Simulation summary

Crystal  Space group  Case  Functional  Remark  Result
TiMo3Ge8  Pm  -2% uniaxial strain along [100]  PET-OMAD-S (machine-learned potential)  -  energy relative to the unstrained cell 4.040 meV/atom; uniaxial stress, positive in tension -4.191 GPa
AgAlSeS  I212121, No. 24  -2% biaxial strain parallel to (001)  GGA-PBEsol  -  energy relative to the unstrained cell 3.623 meV/atom; mean in-plane stress, positive in tension -1.267 GPa
BaSrGa4Te8  C2  +0.75% uniaxial strain along [001]  PET-OMat-S (machine-learned potential)  -  energy relative to the unstrained cell 0.173 meV/atom; uniaxial stress, positive in tension 0.206 GPa
Zr4TiN5  C2/m, No. 12  (001)-plane biaxial strain: +3%, cell clamped out of plane  PET-OMat-S (machine-learned potential)  -  energy relative to the unstrained cell 34.18 meV/atom; mean in-plane stress, positive in tension 14.54 GPa
MgZn3O4  P3m1, No. 156  uniaxial ε_[0001] = -3%, ε_⊥ = 0  GGA-PBE  -  energy relative to the unstrained cell 6.019 meV/atom; uniaxial stress, positive in tension -4.919 GPa
hexagonal Pd2Si  -  -3% biaxial strain parallel to (0001)  MACE-MPA-0 (machine-learned potential)  -  energy relative to the unstrained cell 12.86 meV/atom; mean in-plane stress, positive in tension -5.022 GPa
Zr3O  R32, No. 155  uniaxial strain ε = -2% along [11-20]  SevenNet-0 (machine-learned potential)  -  energy relative to the unstrained cell 1.499 meV/atom; uniaxial stress, positive in tension -1.378 GPa
Hf4C3N  R-3m, No. 166  +2.4% biaxial strain parallel to (11-20)  GGA-PBEsol  doubtful  energy relative to the unstrained cell 23.89 meV/atom
Ta2NbSi6  C222, No. 21  +4.5% shear deformation between [100] and [001]  PET-OMAD-S (machine-learned potential)  -  energy relative to the unstrained cell 10.76 meV/atom; shear stress 5.380 GPa
PtPd4  R-3m  +2% uniaxial strain along [0001], other dimensions held  PET-OMat-S (machine-learned potential)  -  energy relative to the unstrained cell 4.690 meV/atom; uniaxial stress, positive in tension 4.757 GPa
wurtzite GaAs  P63mc, No. 186  uniaxial strain ε = -2.4% along [1-100]  r²SCAN  -  energy relative to the unstrained cell 5.211 meV/atom; uniaxial stress, positive in tension -3.021 GPa
Mn2FeCo  P4/mmm, No. 123  uniaxial ε_[001] = +2%, ε_⊥ = 0  SCAN  doubtful: it includes the strain energy of another functional's geometry  energy relative to the unstrained cell -12.57 meV/atom
alpha-cristobalite SiO2  -  uniaxial strain ε = -1.5% along [001]  Vashishta (force field)  -  energy relative to the unstrained cell 0.247 meV/atom; uniaxial stress, positive in tension -0.373 GPa
YRu3Si2  P6/mmm  +1.5% biaxial strain in the (10-10) plane  GGA-PBEsol  -  energy relative to the unstrained cell 7.143 meV/atom; mean in-plane stress, positive in tension 4.915 GPa
GaAlSb2  Pmc21, No. 26  +5.4% shear deformation between [100] and [010]  GGA-PBE  -  energy relative to the unstrained cell 8.092 meV/atom; shear stress 1.585 GPa
AlSi2O6  C222, No. 21  -3% biaxial strain parallel to (001)  MACE-MPA-0 (machine-learned potential)  -  energy relative to the unstrained cell 5.485 meV/atom; mean in-plane stress, positive in tension -1.912 GPa